crystal & system & method & remark & Gibbs energy change ΔG for forming the prereaction complex from the separated reactants at 25 °C [kJ mol⁻¹] & activation free energy ΔG‡ from the isolated reactants to TS1 at 25 °C (H transfer with formation of the Si-O bond) [kJ mol⁻¹] & free energy ΔG of the reaction intermediate referenced to infinitely separated reactants (adduct, 25 °C) [kJ mol⁻¹] & TS2 free energy at 25 °C referenced to infinitely separated reactants (H-O bond making, Si-H and O-O bond breaking) [kJ mol⁻¹] & free energy of the product complex with respect to the isolated reactants at 25 °C [kJ mol⁻¹] \\
\hline
wet-chemical Si-H bond oxidation by aqueous H₂O₂ in a Si(SiH₃)₃-H cluster representing silicon & with 4 extra water molecules treated explicitly, 1 mol L⁻¹ etchant, oxidation via a multistep mechanism & r2SCAN-D4/SMD//B3LYP-D4 & this method missed its lab check & 29.7 & 96.6 & 92.6 & 102.9 & -375.8 \\